First-principles data

At the DFT-r2SCAN level, InGa<sub>4</sub>AlSb<sub>6</sub> (P3m1) (-4.5% uniaxial strain along [11-20]) shows a strain-induced change in total energy of 16.80 meV atom⁻¹ and a longitudinal stress in uniaxial tension (+) or compression (−) of -4.021 GPa.

At the r2SCAN-L level, Ta<sub>3</sub>Sn (Pm-3n) (-1% uniaxial strain along [111]) shows a theoretical band gap of 0.0 eV. Measurements on unstrained Ta3Sn (A15, Pm-3n) find a band gap of 0 eV (a metal, no gap).

At the PET-MAD-S 1.6 (machine-learned potential) level, Zr2AgAuZn2 (P-6m2) shows a minimum optical phonon frequency ω<sub>min</sub> at the Γ point (imaginary modes negative) of 67.86 1/cm.

At the DFT-PBEsol level, Ga<sub>7</sub>P<sub>3</sub>As<sub>2</sub>Sb<sub>2</sub> (R3m) shows a minimum optical phonon frequency ω<sub>min</sub> at the Γ point (imaginary modes negative) of 31.71 1/cm, an orientation-averaged phonon thermal conductivity at 300 K of 14.74 W/m·K, a phonon thermal conductivity κ<sub>ph</sub> in the plane normal to c at 300 K of 17.41 W/m·K, a lattice contribution to the c-axis thermal conductivity at 300 K of 9.405 W/m·K and an isotropic average of the lattice thermal conductivity tensor at 300 K in the absence of isotopic disorder of 15.03 W/m·K.